Simulation summary

When trisilylamine adsorbed on bare Rh(111) (coverage 1.01 per nm², reacted: split into Si3NH3 (on Rh) and 6 × H (on Rh), 6 Si-H bonds opened) is calculated with vdW-DF2 (remark: the same calculation in r2SCAN+rVV10 missed its lab check), the reactive chemisorption energy, gas-phase reference (negative = exothermic) is -3.42 eV.

We ran rev-vdW-DF2//r²SCAN+rVV10 on SiH2Cl2/a-InGaZnO4 with 6.9 surface OH groups per nm² (coverage 0.86 per nm², reacted: split into SiH2Cl (on O) and Cl (on Ga), 1 Si-Cl bond opened) (remark: not checked against measurements; one small patch, and a learned potential made the glass; the surface is metastable, as it has a lower form; other products may be lower) and found that its reactive chemisorption energy, gas-phase reference (negative = exothermic) is -2.01 eV.